Simulation summary

formula & theory & remark & result \\
\hline
bond scission of adsorbed WCl$_4$ that gives WCl$_3$* and Cl* on tungsten (110) & harmonic transition-state theory on RPBE//rev-vdW-DF2 & further bonds break past the saddle & log10 of the forward rate constant in s⁻¹ at 200 °C 12.1; log10 of the forward rate constant in s⁻¹ at 300 °C 12.2; log10 of the forward rate constant in s⁻¹ at 400 °C 12.3; log10 of the reverse rate coefficient in s⁻¹ per surface site at 300 °C, for unit coverages of the reacting species 4.9 \\
SiF$_3$N(CH$_3$)$_2$* ⟶ SiF$_2$N(CH$_3$)$_2$* + F* at the Si-terminated (011) facet of IrSi (lattice constants b < a < c) & harmonic transition-state theory on RPBE//rev-vdW-DF2 & the saddle is mainly another motion than the bond's breaking; the reactant is unbound in this method, so this means little & log10 of the forward rate constant in s⁻¹ at 200 °C 9.0; log10 of the forward rate constant in s⁻¹ at 300 °C 9.5; log10 of the forward rate constant in s⁻¹ at 400 °C 9.9 \\
SiO dissociation step on Co/Si-terminated CoSi(100) (SiO(a) → O(a) + Si(a)) & harmonic transition-state theory on r2SCAN+rVV10//rev-vdW-DF2 & the same calculation in rev-vdW-DF2 missed its lab check on barriers; the energy of spin polarization is rev-vdW-DF2's; the slab's lower magnetic state isn't used & log10 of the forward rate constant in s⁻¹ at 200 °C 5.7; log10 of the forward rate constant in s⁻¹ at 300 °C 6.9; log10 of the forward rate constant in s⁻¹ at 400 °C 7.8; log10 of the reverse rate coefficient in s⁻¹ per surface site at 300 °C, for unit coverages of the reacting species 11.8; log10 of the probability of reaction per surface impingement from the gas at 300 °C 0.0 \\
bond scission of adsorbed CH$_3$C(O)N that gives CH$_3$CO* and N* on nickel (111) & harmonic transition-state theory on rev-vdW-DF2 & this method missed its lab check on barriers & log10 of the forward rate constant in s⁻¹ at 200 °C 2.3; log10 of the forward rate constant in s⁻¹ at 300 °C 4.1; log10 of the forward rate constant in s⁻¹ at 400 °C 5.3; log10 of the reverse rate coefficient in s⁻¹ per surface site at 300 °C, for unit coverages of the reacting species 6.8 \\